tetragonal Fe5NiGa2 (I4/mmm), -1% biaxial strain in the (100) plane
functional: r2SCAN+rVV10
magnetic moment: 1.56 μB per atom

monoclinic C2H3AgClN (P21/m)
functional: G0W0+BSE
lowest direct exciton binding energy: 1.163 eV
energy of the first bright exciton: 4.543 eV
n_BSE(589 nm): 1.835

cubic Hf4P (Pm-3m)
functional: r2SCAN
cell volume per atom: 22.5 Å³ per atom

tetragonal Y3Au2Ga (P4/mmm)
functional: r2SCAN
cell volume per atom: 23.0 Å³ per atom

EuOH (R-3m), -4.5% biaxial strain in the (0001) plane
functional: PBEsol
lowest zone-center optical phonon frequency (negative if imaginary): 97.97 cm⁻¹

rhombohedral Sn3PbSi (R3m), on the lattice of Sn3GeSi
functional: SCAN+rVV10
density of states within about 0.2 eV of the Fermi energy: 0.085 states/eV per atom

monoclinic Sn2GePb5 (Pm), +1.5% biaxial strain in the (001) plane
functional: r2SCAN
remark: without LO-TO splitting
highest optical phonon frequency at Γ: 168 cm⁻¹

trigonal Sr3Ag2Cu2P4 (P-3m1)
functional: PBEsol
B0: 71 GPa

hexagonal SrMgOTe (P63mc)
functional: PBEsol
B0: 48 GPa

RbCsZnO2 (I4mm)
functional: r2SCAN+D3(BJ)
electron effective mass m*: 0.55 m_0

hexagonal HfTiCSb (P-6m2)
functional: PBEsol
B0: 151 GPa

Ti2Ag (I4/mmm), +2% uniaxial strain along [100]
functional: HSE06
density of states within about 0.2 eV of the Fermi energy: 0.346 states/eV per atom
Fermi-surface average of vF: 5.479 10⁵ m/s
E_strain: 2.390 meV atom⁻¹
stress along the uniaxial loading direction (positive for tension): 2.352 GPa

tetragonal TaAsO5 (P4/nmm)
functional: r2SCAN
remark: doubtful: two programs disagree under PBEsol
mean NN distance: 1.719 Å
mean nearest-neighbour (NN) distance of arsenic for a coordination number of 4: 1.672 Å

rhombohedral Ca2CdSO6 (R-3)
functional: r2SCAN
mass per unit volume: 4.780 g/cm³
mean NN distance: 1.870 Å
a-axis lattice constant: 5.503 Å
unit cell dimension c: 12.74 Å
mean distance d_avg of the 6 nearest atoms from the S site: 1.684 Å

orthorhombic B4PAsSb2 (Pmm2), at 2 GPa
functional: r2SCAN
remark: without LO-TO splitting
highest optical phonon frequency at Γ: 717 cm⁻¹

orthorhombic BaAgZn2Ga (Imm2), at 3 GPa
functional: r2SCAN
maximum distance from Ag to its first-shell neighbors: 2.627 Å
volume change: -4.982 %

cubic Rh7Pt (Fm-3m)
functional: PBEsol
cell volume per atom: 13.7 Å³ per atom

hexagonal Zr2N2Te (P63/mmc), +1% biaxial strain in the (0001) plane
functional: PBEsol
lowest zone-center optical phonon frequency (negative if imaginary): 70.01 cm⁻¹

AgNb2B6 (P6/mmm), on the lattice of MgNb2B6
functional: LDA
calculated band gap Eg: 0.00 eV

CdYSn2 (P4/mmm)
functional: PET-MAD-S 1.6 (machine-learned potential)
enthalpy of formation: -0.48 eV/atom

monoclinic RhCuTe4 (P2/m), at 4 GPa
functional: r2SCAN
lowest zone-center optical phonon frequency (negative if imaginary): 72.05 cm⁻¹

Ba3Sr3S2Se4 (C2)
functional: PBEsol
enthalpy of formation: -2.09 eV/atom

Na2SrPbI6 (R3)
functional: WC
calculated smallest valence-to-conduction band gap at the same k-point: 3.331 eV

cubic TaAgCu4 (F-43m)
functional: HSE06
B0: 159 GPa

K2HgCl4 (C2/m)
functional: SOGGA
⟨ε∞⟩: 3.107
direction-averaged n(0): 1.763

orthorhombic LiGaSSe (I212121), -3% biaxial strain in the (010) plane
functional: r2SCAN
lowest zone-center optical phonon frequency (negative if imaginary): 90.49 cm⁻¹

YNiGe (P63/mmc)
functional: PET-OMat-S (machine-learned potential)
arithmetic mean of the Voigt and Reuss shear moduli: 43.84 GPa
polycrystalline Young's modulus (Hill): 114.1 GPa
C11: 185.3 GPa
C12: 85.18 GPa
C13: 76.01 GPa
C33: 89.82 GPa

monoclinic InAl2NSb2 (Cm)
functional: revTPSS
density of states within about 0.2 eV of the Fermi energy: 0.266 states/eV per atom

orthorhombic LaZn2HgSi (Fmm2)
functional: SevenNet-0 (machine-learned potential)
remark: doubtful: it relaxed to a cell whose proportions differ from the given one's by over 8%
cell volume per atom: 21.1 Å³ per atom

tetragonal Sc2CoPd (P4/mmm)
functional: PBEsol
remark: doubtful; without LO-TO splitting
highest optical phonon frequency at Γ: 302 cm⁻¹

Nb2WTaC4 (Cm)
functional: PBEsol
cell volume per atom: 11.1 Å³ per atom

tetragonal NbB2 (I41/amd)
functional: r2SCAN
cell volume per atom: 9.2 Å³ per atom